First-principles data

At the r²SCAN level, Ca3YO4 (Cmmm) shows a bulk modulus K of 127 GPa.